Simulation summary

orthorhombic Ag7Al3 in Pmm2, orthorhombic, (110) facet, 9.4 Å thin film; GGA-PBEsol; surface energy 0.89 J/m²